Computed values

Hf₃Zr₃IrSb₂ (P31m, trigonal) / r2SCAN / unit-cell parameter a: 7.820 Å / unit-cell edge length c: 3.655 Å
TiTaW₂ (Imm2, orthorhombic) / HSE06 / DOS within ~0.2 eV of EF: 0.669 states/eV per atom / average Fermi velocity: 5.269 10⁵ m/s
(010) La₃Ni₄Si₂ surface (C2/m, monoclinic), d_slab = 6.0 Å / PBEsol / work function φ: 3.34 eV
ZnHfO₃ (R3̄, rhombohedral) / SevenNet-0 (machine-learned potential) / enthalpy of formation: -2.63 eV per atom
Pt2NiCu2Al7 (Cm), Au substituting for Cu (next to 8 Al), 12.5% Au / r2SCAN / DOS within ~0.4 eV of EF: 0.390 states/eV per atom
Ti2Pt2Pd (P4/mbm), neutral Ti vacancy, 30-atom cell / r2SCAN+SOC / DOS within ~0.4 eV of EF: 0.659 states/eV per atom
awaruite (Ni₃Fe), Ge-on-Fe substitution, site fraction 1/8 / r2SCAN / ΔE_sub: -0.20 eV
Cs₂PbF₂Cl₂ (I4/mmm, tetragonal) / HSE06 / enthalpy of formation: -2.21 eV per atom
(010) CrFe₂Rh₃ surface (Cmmm, orthorhombic), d_slab = 16.8 Å / r2SCAN (remark: doubtful) / magnetic moment: 1.22 μB per atom
ZrIr₂In (P4/mmm, tetragonal), neutral vacancy on the Zr sublattice, 32 atoms per supercell / r2SCAN / average displacement of first-nearest-neighbor atoms away from the defect site: -0.018 Å / maximum host-atom displacement: 0.199 Å
HfTa₃N₆ (P2₁/m, monoclinic), neutral vacancy on the Ta sublattice (site 1 of 3), 40 atoms per supercell / r2SCAN / average displacement of first-nearest-neighbor atoms away from the defect site: 0.140 Å / maximum host-atom displacement: 0.194 Å
Ga₆Al₉As₂P₁₀Sb₃ (C2, monoclinic), close dopant pair / GFN1-xTB (tight binding) / binding energy Eb of the defect pair (negative for attraction): 0.011 eV
La₂Ni₃PtGe₄ (P4̄m2, tetragonal) / HSE06 / calculated electronic band gap: 0.00 eV
Mo2Ru3Co2 (P3m1) / PBEsol+DMFT / highest long-lived on-site d-electron moment in the paramagnetic (PM) phase: 0.810 Bohr magnetons / largest instantaneous d-shell magnetic moment: 1.762 Bohr magnetons
(110) Ti₅Ni₃ surface (P4/mmm, tetragonal), d_slab = 10.5 Å / SOGGA (remark: doubtful: it includes the strain energy of another functional's geometry) / specific surface energy: 2.16 J/m2
Sr₄TiCoO₈ (Cmmm, orthorhombic) / SOGGA (remark: doubtful: the average over energy may be far from the value at the Fermi level itself, and can even change the other way) / DOS within ~0.4 eV of EF: 0.324 states/eV per atom
In₂Ga₄PAs₅ (Cm, monoclinic), Al-on-In substitution (next to 2 As and 2 P), site fraction 1/6 / SevenNet-l3i5 (machine-learned potential) / ΔE_sub: -0.66 eV
Sn₃Si₄Ge₇ (Imm2, orthorhombic), neutral vacancy on the Sn sublattice (site 3 of 3), 28 atoms per supercell / optB88-vdW / calculated highest occupied to lowest unoccupied eigenvalue gap: 0.000 eV
3R-cuprous ferrite, Zn-on-Cu substitution, dopant: Zn, 25% / HSE06 / total spin moment per cell: 19 Bohr magnetons / max. atomic spin moment ms: 4.195 Bohr magnetons
CaTi₂O₄ (Cmcm, orthorhombic) / HSE06 (remark: doubtful) / calculated electronic band gap: 0.60 eV
SrAuAg (Pnma) / MS1 / DOS within ~0.4 eV of EF: 0.335 states/eV per atom
(100) TiNb₂Ge₂ surface (P4/mbm, tetragonal), d_slab = 13.5 Å / vdW-DF3-opt2 / work function φ: 4.35 eV
MgSnIn₄Se₈ (R3m, rhombohedral), neutral vacancy on the Se sublattice (next to 3 In and 1 Sn), 28 atoms per supercell / r2SCAN / average displacement of first-nearest-neighbor atoms away from the defect site: -0.173 Å / maximum host-atom displacement: 0.961 Å
Y₃Cu₂Zn₄ (C2/m, monoclinic) / r2SCAN / calculated electronic band gap: 0.00 eV